When Li2NiRhO4 (P2/m) is calculated with r²SCAN+U, the site-projected magnetic moment of Ni is 1.55 μB and the site-projected magnetic moment of Rh is -0.39 μB.
We ran r2SCAN on Ba2AcRhO6 (C2/m) and found that its site-projected magnetic moment of Rh is 0.97 μB.